Calculated properties

hydroxylated wurtzite ZnO(0001) (5.6 bridging OH/nm²), surface O atom (bonded to H and Zn, and to Si of the adsorbate; 0.6 Å above the adsorbate-free surface's top heavy atom) beside intact adsorbed trisilylamine, surface coverage 0.92 nm⁻² by PBEsol ΔSCF on r2SCAN+rVV10 geometries (remark: its lab check passed, but had no case like this; the slab has an unscreened polarization field; the slab's own field lowers the top's lines by roughly 0.2 eV against the substrate's; at best metastable, as a reacted form is lower; a bond of the surface opens) => core-level O 1s binding energy (from the vacuum level of the adsorbate-free surface, calibrated to one measured line) 535.48 eV, core-level O 1s binding-energy shift (relative to the substrate's own line) 1.95 eV
Hf0.75Zr0.25O2:Si (Pca2₁, Si on 6.25% of cation sites), zero external stress, one Hf23Zr7Si2O64 SQS supercell, one domain, index 1 for the long axis and 3 for the polar axis, pointing along P relative to fluorite by DFT-PBEsol (remark: not checked against measurements) => elastic constant C11 292 GPa, elastic constant C22 370 GPa, elastic constant C33 364 GPa, elastic constant C23 132 GPa, elastic constant C13 85 GPa, elastic constant C12 122 GPa
a-InGaZnO (In:Ga:Zn = 3:2:1), O atom (bonded to 2 In and 1 Ga; 2.32 Å from the defect) at interstitial H (charge +1; as a hydroxyl; nearest metals In at 2.3 Å, In at 2.5 Å, In at 2.6 Å, Zn at 2.7 Å and In at 2.8 Å) by DFT-r2SCAN (remark: not checked against measurements; a learned potential made the glass; without the cell's charged background, about 0.2 eV higher per unit of positive charge; with the core hole its sign may differ) => initial-state O 1s binding-energy shift (relative to its element's mean in the defect-free film) 0.50 eV, initial-state O 1s binding-energy shift (relative to the same atom without the defect) 0.10 eV
clean Ge(001)-2×1, reaction GeH3CH3(g) → GeH2CH3* + H* (dissociative adsorption) at the two atoms of one dimer (bare Ge and bare Ge), 2.56 nm² cell by r2SCAN+rVV10 => length of the new Ge-Ge bond in the product 2.42 Å, length of the new H-Ge bond in the product 1.54 Å
substitutional defect Cr_W in an unsupported 2H-WTe2 sheet one monolayer thick by r2SCAN+rVV10 with spin–orbit coupling (remark: such values missed their lab check) => transition level above valence band (0/-1) 0.71 eV, transition level below conduction band (0/-1) 0.14 eV, transition level relative to the vacuum level (0/-1) -3.88 eV, transition level above valence band (-1/-2) 1.44 eV, transition level below conduction band (-1/-2) -0.58 eV, transition level relative to the vacuum level (-1/-2) -3.15 eV
Si–N scission reaction between F⁻ and a water-solvated silicon nitride cluster (Si(OH)3-NHSiH3), plus 6 explicit H2O, etchant conc. 1 M, proceeding associatively by ωB97M-V/SMD//B3LYP-D4 (remark: this method missed its lab check) => Gibbs energy of the reactant complex relative to the separated reactants (25 °C) 6.0 kJ/mol, Gibbs energy of the first transition state relative to the separated reactants (Si-F forms, 25 °C) 29.6 kJ/mol, Gibbs energy of the first intermediate relative to the separated reactants (adduct, 25 °C) 20.0 kJ/mol, Gibbs energy of the second transition state relative to the separated reactants (H transfer, 25 °C) 47.8 kJ/mol, Gibbs energy of the second intermediate relative to the separated reactants (adduct, 25 °C) 41.0 kJ/mol, Gibbs energy of the third intermediate relative to the separated reactants (adduct, 25 °C) 26.4 kJ/mol
amorphous Ga2O3, O atom (neighbours Ga at 1.90 Å (which has 4 O), Ga at 1.94 Å (4 O), Ga at 1.98 Å (5 O); 1.47 Å from the defect) at an O vacancy (charge +2; the missing O was bonded to 4 Ga; nearest metals Ga at 2.1 Å, Ga at 2.1 Å, Ga at 2.3 Å, Ga at 2.4 Å and Ga at 3.1 Å) by r2SCAN ΔSCF (remark: not checked against measurements; a learned potential made the glass; without the cell's charged background, about 0.2 eV higher per unit of positive charge) => core-level O 1s binding-energy shift (relative to its element's mean in the defect-free film) 0.61 eV
α-cristobalite SiO2(101) with 4.9 single silanols per nm², band of the bend of OH bonded to Al (mixed with the motion of the slab's own bonds; the lower in wavenumber of 2 such; one mode per cell) at the reacting site before the step Al-O-H* + HfCl4 → Al-O-HfCl3* + HCl (earlier: AlMe3 monomer binds at O-H and loses Me as CH4, then H2O replaces the grafted group's Me with OH, releasing CH4 (twice)), 1.6 nm² cell by r2SCAN+rVV10 (remark: less sure, as it couples to atoms that were held) => share of the named motion in the band 51 %
MeOH adsorbed on GaN(0001), with three Cl for every four top Ga atoms, coverage 0.95 per nm², reacted: its O on 1 Ga, Cl came loose from the slab, and in the surface 6 Ga-Cl bonds opened and 2 Ga-Cl bonds formed by RPBE-D3//r2SCAN+rVV10 (remark: not checked against measurements; the slab has an unscreened polarization field; other products may be lower) => reactive adsorption energy from the gas (negative if exothermic) -0.49 eV
regular C-C bond with added N near the SiO2/4H-SiC interface (polar faces, model 4), interface 1 (SiO2 on the silicon face, (0001), of 4H-SiC), 1.1 Å into the 4H-SiC by DFT-r2SCAN (remark: one site in one model; the defect moves or rebonds away from this site; the passivant doesn't stay bonded at the defect; includes a wider rearrangement of the stack; not checked against measurements) => binding energy (positive if bound) relative to a free N atom (charge +1 before and after) 6.16 eV
low-density amorphous InGaZnO4 (5.24 g/cm³), H atom (neighbours Ga at 1.53 Å (which has 3 O), Zn at 2.08 Å (3 O); nearest O at 2.12 and 2.71 Å) at an O vacancy with one H 3.9 Å away (charge 0; as H on metal; the missing O was bonded to 1 In, 2 Ga and 1 Zn; the metals nearest to the vacant site are In at 2.0 Å, Zn at 2.3 Å, Zn at 2.4 Å, In at 2.6 Å and Zn at 3.5 Å) by HSE06 on r2SCAN geometries (remark: not checked against measurements; a learned potential made the glass; it may ionize in a larger cell; this form is never the stable one in HSE06) => isotropic ¹H hyperfine coupling 8.6 MHz, principal ¹H hyperfine value (smallest in size) 6.9 MHz, principal ¹H hyperfine value (middle in size) 7.7 MHz, principal ¹H hyperfine value (largest in size) 11.1 MHz
AlTa2C in P63/mmc, iron in an interstitial position (Fe_i) by DFT-r2SCAN (remark: not checked against measurements) => solution energy (against bulk Fe) 1.69 eV
a-InGaZnO (In:Ga:Zn = 2:1:1), O atom (bonded to 1 In, 1 Ga and 1 Zn; 3.44 Å from the defect) at interstitial H (charge +1; as a hydroxyl; nearest metals Zn at 2.6 Å, In at 2.7 Å, In at 3.0 Å, In at 3.0 Å and In at 3.0 Å) by HSE06 on r2SCAN geometries (remark: such values missed their lab check; a learned potential made the glass; includes a lasting rearrangement of the glass) => quadrupole coupling C_Q of ¹⁷O 5.85 MHz
Ce-doped MgZnO2 (Pmc2₁), 6.25% Ce_Zn, 1.3×10²¹ cm⁻³, ordered alloy supercell, periodic charge-neutral doping, pristine r2SCAN lattice constants, SOC not included by HSE06 on r2SCAN geometries (remark: not checked against measurements) => Fermi level above the conduction band edge 1.097 eV
thermal ALD of MoSi2 on Mo/Si-terminated tetragonal MoSi2(110) from MoO2Br2, then SiH4, then H2, doses: 10 Pa for 2 s then 100 Pa for 10 s then 100 Pa for 10 s, with 5 s purges by a mean-field microkinetic model on rev-vdW-DF2 (worse than guessing on published processes) (remark: this model missed its lab check; some by-products' volatility is assumed; no growth of MoSi2, with solid SiO2 favoured; that may be false, as this functional puts deposition too far uphill) => net Mo growth per cycle (100 °C) 0.00 atoms/nm², net Si growth per cycle (100 °C) 0.00 atoms/nm², net Mo growth per cycle (200 °C) 0.011 atoms/nm², net Si growth per cycle (200 °C) 0.023 atoms/nm²
pristine Ru(0001), C atom (in C7H9; bonded to 3 C, and to Ru of the surface) of the adsorbed product of the step Ru(EtCp)2 → Ru(EtCp)* + EtCp*, surface coverage 0.99 nm⁻² by PBEsol ΔSCF on r2SCAN+rVV10 geometries (remark: its lab check passed, but had no case like this; the product may have lower forms) => core-level C 1s binding energy (from the Fermi level, calibrated to one measured line) 284.78 eV